AlInO₃ (P6₃/mmc, hexagonal) | DFT-PBE | lowest zone-center optical phonon frequency (negative if imaginary): 90.58 cm^-1 | average electronic part of the relative permittivity: 3.970 | isotropically averaged refractive index n(λ → ∞): 1.992 | birefringence (ne − no): -0.050